Calculated properties

Ga5P3As2 (R3m, no. 160), ε_[1-100] = -1.5%, uniaxial
functional: DFT (PBE)
average lateral strain: 0.333 %